| formula | symmetry | case | observed | functional | calculated band gap [eV] |
|---|---|---|---|---|---|
| hexagonal BN | P6_3/mmc | started as NiAs type | BN (h-BN, P63/mmc): band gap = 5.9 eV (approximate) | r2SCAN+rVV10 | 1.81 |
| monoclinic Au2Y2SO3 | Pm | - | - | OFR2 | 2.10 |
| tetragonal KRb2TeH | P4/mmm | +2% uniaxial strain along [100] | - | WC | 2.36 |
| monoclinic SnCdAg2S4 | Pm | - | - | HSE06 hybrid DFT | 0.60 |